First-principles data

monoclinic C8 Cr3 Hf2 Ta3 (P2/m), [001] axis strained uniaxially by +1.5% / DFT-PBEsol / computed electronic band gap 0.00 eV